Simulation summary

Compound & Symmetry & System & Method & Remark & Result \\
\hline
monoclinic-phase (001) HfO$_2$ on top of a-SiO$_2$ & - & Hf atom (bonded to 6 O at 2.06 to 2.23 Å; 1.9 Å from the defect's centre; 1.5 Å into the monoclinic HfO2 from the interface) at an O vacancy (charge +1; spin moment 1 μB; 0.7 Å into the monoclinic HfO2 from the interface) in a stack & r2SCAN ΔSCF on HSE06 geometries & atoms' shifts narrowly missed their lab check; one small model of the interface; the mean of any spin-split line; includes a move of the unpaired electrons, which photoemission may not show; the frozen core made Hf's shifts 21% too large in test molecules & ΔBE (Hf 4f, same atom, with defect minus without) 0.39 eV \\
amorphous SiO$_2$ with an orthorhombic Hf$_{0.5}$Zr$_{0.5}$O$_2$(100) overlayer & - & Hf atom (bonded to 6 O at 2.03 to 2.22 Å; 2.1 Å from the defect's centre; 6.4 Å into the orthorhombic Hf0.5Zr0.5O2 from the interface) at an O vacancy (charge 0; 5.9 Å into the orthorhombic Hf0.5Zr0.5O2 from the interface) in a stack & PBEsol ΔSCF on HSE06 geometries & atoms' shifts narrowly missed their lab check; one small model of the interface; the alloy is an ordered stand-in; the frozen core made Hf's shifts 21% too large in test molecules & Hf 4f core-level shift vs. the average line in pristine orthorhombic Hf$_{0.5}$Zr$_{0.5}$O$_2$ -0.50 eV; initial-state term of the Hf 4f binding-energy shift relative to the average line in the orthorhombic Hf$_{0.5}$Zr$_{0.5}$O$_2$ without the defect -0.05 eV; total minus initial-state Hf 4f binding-energy shift, both referenced to the average inside orthorhombic Hf$_{0.5}$Zr$_{0.5}$O$_2$ without the defect -0.45 eV \\
HfO2/SiO2 on Si(110) & - & Hf atom (bonded to 6 O at 1.98 to 2.28 Å; 3.4 Å from the defect's centre; 3.6 Å into the amorphous HfO2 from the SiO2/HfO2 interface nearest the channel's lower face) at an O vacancy (charge +2; 4.8 Å into the amorphous HfO2 from the SiO2/HfO2 interface nearest the channel's upper face) in a stack & PBEsol ΔSCF on HSE06 geometries & atoms' shifts narrowly missed their lab check; one small model of the interface; includes a wider rearrangement of the stack; without the defect, a final state kept from drawing electrons into an empty level; a final state kept from drawing electrons into an empty level; the frozen core made Hf's shifts 21% too large in test molecules & ΔBE (Hf 4f, same atom, with defect minus without) 0.63 eV; Hf 4f core-level shift in the initial-state approximation, with respect to the same atom in the absence of the defect 0.71 eV; screening part of the defect-induced Hf 4f core-level shift (same atom, with vs. without the defect) -0.08 eV \\
HfO$_2$/Si(001) interface & - & Hf atom (bonded to 5 O at 2.02 to 2.18 Å; 2.1 Å from the defect's centre; 2.5 Å into the amorphous HfO2 from the interface) at an O vacancy (charge 0; 2.7 Å into the amorphous HfO2 from the interface) in a stack & HSE06 ΔSCF & atoms' shifts narrowly missed their lab check; one small model of the interface; the frozen core made Hf's shifts 21% too large in test molecules & Hf 4f BE shift (reference: mean peak position inside the amorphous HfO$_2$, defect absent) -0.63 eV \\
monoclinic HfO2 & P21/c & Ca on Hf's site next to F on O's site, charge -1, on the O site with 3 Hf at 2.04 to 2.14 Å, atom: Hf with 6 O at 2.03 to 2.22 Å and 1 F at 2.09 Å, 2.1 Å from the defect & PBEsol ΔSCF on r2SCAN geometries & such values missed their lab check, which had only other elements; the frozen core may make Hf's shifts 10 to 20% too large & E$_B$(Hf 4f) − E$_B$(Hf 4f, perfect crystal) 0.10 eV \\